a (112̄0)-oriented IrB₃ surface (space group P6̄m2) (d_slab = 8.7 Å) was studied in DFT-HSE06 (remark: doubtful: it includes the strain energy of another functional's geometry), where its surface energy per unit area equals 2.00 J/m².
a (112̄0)-oriented NaRhSe₂ surface (space group R3̄m) (d_slab = 9.4 Å) was studied in DFT-HSE06, where its conduction band minimum below the vacuum level equals 4.21 eV.
A Pt-on-Ni substitution (Pt_Ni) in La₂YNi (space group P4mm) (substituted fraction x = 1/8) was studied in DFT-PBEsol, where its ΔE_sub equals -1.64 eV.
Within DFT-HSE06, a (100)-oriented CsTiSeS₂ surface (space group P1̄) (d_slab = 10.8 Å) is found to have a conduction band minimum below the vacuum level of 3.54 eV.